DFT results

Formula & Symmetry & Method & Remark & ΔH$_{mix}$ relative to ZrGe$_3$O$_8$ (P2/m) and ZrSi$_3$O$_8$ (P2/m) [meV per atom] \\
\hline
monoclinic ZrSiGe$_2$O$_8$ & P2/m & LDA & doubtful: it includes the strain energy of another functional's geometry & 7.121 \\